1. silver bismuth gallium telluride (Ag2BiGaTe4) (I-4): DFT (PBEsol) stiffness matrix element C44 -0.50 GPa
2. Ta-Ru compound TaRu5 (Cmmm): rev-vdW-DF2 average volume per atom 14 Å^3/atom
3. lonsdaleite Ge, +1.2% (11-20) biaxial strain: optB88-vdW E_strained − E_unstrained 2.851 meV per atom, average in-plane stress (tensile positive) 1.546 GPa
4. Ta-Mo-Ru-Rh compound TaMoRu4Rh2 (P4/mmm): DFT-LDA ΔHf -0.2 eV atom⁻¹
5. potassium magnesium cadmium arsenide (K2MgCdAs2) (P-4m2): mBJ calculated energy gap 1.7 eV
6. BiLaO2Se (P2_1/m): DFT (PBEsol) (remark: without LO-TO splitting) highest-frequency Γ mode without LO–TO splitting 437 1/cm
7. Cd2HgSSe2 (P3m1): DFT (r2SCAN) theoretical density 6.109 g/cm^3, average nearest-neighbor distance 2.608 Å, lattice parameter a 4.287 Å, unit-cell parameter c 10.51 Å, average Hg-site bond length (4 nearest neighbors) 2.635 Å
8. indium gallium selenide (InGaSe2) (P3m1), at 1 GPa: HSE06+D3 calculated energy gap 1.3 eV
9. CsAcS2 (R-3m): hybrid DFT (HSE06) calculated energy gap 3.6 eV
10. PtS3Te3Zr2 (Cm): r²SCAN+D3(BJ) theoretical density 6.293 g/cm^3, average nearest-neighbor distance 2.584 Å, lattice parameter a 18.82 Å, lattice parameter b 3.798 Å, unit-cell parameter c 6.358 Å, conventional unit-cell parameter β 96.03 deg
11. Br2CdH4O2 (C2/m), in the MgH4O2Br2 lattice: evGW@r²SCAN calculated Eg (direct) 6.821 eV
12. CdCl6KSb (P312), -3% equibiaxial strain in (0001), other strain components zero: DFT (PBEsol) (remark: without LO-TO splitting) highest-frequency Γ mode without LO–TO splitting 256 1/cm